With HSE06, we obtain for the (Al_Zr–N_O) defect complex in monoclinic ZrO2 (charge +3, spin 1/2, on the O site with 3 Zr at a mean 2.09 Å, about C1 symmetry, nucleus: O with 1 Al at 1.84 Å and 3 Zr at 2.21 to 2.28 Å, 2.63 Å from the atom with the most spin) (remark: the sign means little, as η is near 1) an eQV_zz/h at the ¹⁷O nucleus of 1.07 MHz and an EFG asymmetry parameter η of 0.91.
Calculations on Ca on Al's site next to interstitial H in α-Al2O3 in R-3c (charge -1, spin 1/2, about C1 symmetry, nucleus: O with 3 Al at 1.81 to 1.93 Å, 1 H at 1.98 Å and 1 Ca at 2.08 Å, 1.98 Å from the atom with the most spin) with r2SCAN on HSE06 geometries (remark: this charge is never the stable one) yield an eQV_zz/h at the ¹⁷O nucleus of 3.61 MHz and a site spin magnetisation (Voronoi-cell integration) of 0.054 electrons.